Calculated properties

| formula | system | theory | remark | Hf 4f initial-state shift referenced to the same atom without the defect [eV] |
|---|---|---|---|---|
| a-HfO$_2$/a-Al$_2$O$_3$ stack | Hf atom (bonded to 7 O at 2.05 to 2.37 Å; 2.9 Å from the defect's centre; 3.1 Å into the amorphous HfO2 from the interface) at an O vacancy (charge +1; spin moment 1 μB; 1.7 Å into the amorphous HfO2 from the interface) in a stack | PBEsol ΔSCF on HSE06 geometries | atoms' shifts narrowly missed their lab check; one small model of the interface; includes a wider rearrangement of the stack; the carrier is trapped on other atoms nearby; the frozen core made Hf's shifts 21% too large in test molecules | 0.06 |